DFT results

| Compound | Symmetry | System | Functional | Result |
|---|---|---|---|---|
| Sn4Si3Ge | P3m1 | +1.5% biaxial strain in the (0001) plane | HSE06 | calculated direct gap E$_g$,dir 0.572 eV; strain-induced change in total energy 5.658 meV per atom; average of the two in-plane principal stresses (tension taken as positive) 2.237 GPa |
| trigonal BaCd$_2$P$_2$ | #164 | +3% biaxial strain in the (11-20) plane | PBEsol | lowest optical phonon frequency at Γ (imaginary shown as negative) 62.65 1/cm |